Computed values

At the DD-r2SCANH level, Cs$_{2}$ZnGeTe$_{4}$ [I-42m, #121] (on the lattice of Cs2ZnSnTe4) shows a calculated smallest direct gap of 2.400 eV.

At the DFT-r2SCAN level, CaAl$_{2}$B$_{2}$O$_{7}$ [R32, #155] (at 4 GPa) (remark: without LO-TO splitting) shows a highest phonon wavenumber at q = 0 (without LO–TO splitting) of 1316 1/cm.

According to PBEsol+SOC, PbPo [F-43m] has a formation energy from the elements of 0.1 eV/atom.

At the MACE-MPA-0 (machine-learned potential) level, PdNi$_{2}$InSb [P3m1, #156] (at 5 GPa) shows a mean atomic volume of 16 Å3/atom.